First-principles data

RaN2O6 in Pnma, No. 62 by r²SCAN+rVV10 -> K0 19 GPa